r2SCAN meta-GGA run on Hf5Ge3 (P63/mcm, hexagonal), elements: metals (remark: another defect is cheaper) finished: lowest formation energy of an AB + BA antisite defect pair = 4.73 eV
r2SCAN+rVV10 run on Sr2BeSbAs (I4122) finished: computed Eg = 0.31 eV
r2SCAN+rVV10 run on Mg30SnSe32 (Amm2) finished: bulk elastic modulus = 65 GPa
r2SCAN meta-GGA run on Pt7Al (Fm-3m, cubic), (110) surface plane finished: E_vac − EF = 5.18 eV
r2SCAN+U run on KWO3 (Pm-3m) finished: bulk elastic modulus = 205 GPa
HSE06 hybrid DFT run on Zn2(NH2)F3 (Pmn21) finished: ΔHf = -1.58 eV per atom
r2SCAN+U run on NiMnIn2O6 (P21/c) finished: mass per unit volume = 7.00 g/cc, E_hull (compound itself excluded from the hull) = 43 meV atom⁻¹
r2SCAN meta-GGA run on CaCu3Zn3N (I4/mmm, tetragonal) finished: mass per unit volume = 6.56 g/cc, E_hull (compound itself excluded from the hull) = 77 meV atom⁻¹, E_coh = 3.14 eV per atom, DOS at the Fermi level = 0.19 per eV per atom